WAl5 (space group P6322), (10-10) surface | DFT-r2SCAN | work function 4.3 eV
Zr6O2N (space group Pnnm), (102) surface | DFT-r2SCAN | work function 3.0 eV
C54 TiSi2, (311) surface plane | DFT-PBEsol | work function 4.2 eV [experiment: TiSi2 (Fddd): work function = 4 eV]
Nb2W3Mo4 (space group #164), (21-33) surface plane | DFT-r2SCAN | work function 4.0 eV
Pd2Sb (space group Cmc21), (110) surface | DFT-r2SCAN | work function 4.5 eV
Pt3Be2 (space group #164), (0001) surface plane | DFT-r2SCAN | work function 4.9 eV
ScPd3Au2 (space group #65), (010) surface plane | DFT-r2SCAN | work function 4.6 eV
HfZr4O (space group #15), (10-1) surface plane | r2SCAN+rVV10 | work function 3.5 eV
Nb2C (space group P-3m1), (01-11) surface | r2SCAN+rVV10 | work function 4.4 eV
AgS2 (space group #205), (100) surface plane | DFT-r2SCAN | work function 5.3 eV
TaRhGe (space group #62), (101) surface plane | DFT-r2SCAN | work function 4.4 eV
Sc6Zr2N (space group #164), (20-21) surface plane | DFT-r2SCAN | work function 3.5 eV
NdNiGe2 (space group #63), (110) surface plane, no spin | DFT-r2SCAN | work function 3.2 eV
La2Cu5Ga3 (space group #72), (211) surface plane | DFT-r2SCAN | work function 3.6 eV
Zr3RuO (space group #63), (001) surface plane | DFT (LDA) | work function 3.5 eV
Cs5Bi4 (space group #12), (001) surface plane | r2SCAN+rVV10 | work function 1.9 eV
Sc6Cu2O (space group #14), (010) surface plane | DFT-r2SCAN | work function 2.7 eV
Zr3Ge (space group #86), (120) surface plane | DFT-r2SCAN | work function 3.6 eV
Ru2Be2Ga (space group #127), (100) surface plane | DFT-r2SCAN | work function 4.5 eV
ZrTi2 (space group #191), (11-21) surface plane | DFT-r2SCAN | work function 3.4 eV
Nb3W5 (space group R-3m), (0001) surface | DFT-r2SCAN | work function 3.6 eV
HfZr2Rh3 (space group Immm), (112) surface | r2SCAN+rVV10 | work function 4.2 eV
Pa2Mo (space group #139), (102) surface plane | DFT-r2SCAN | work function 3.4 eV
In2BiSe (space group #123), (210) surface plane | r2SCAN+rVV10 | work function 4.3 eV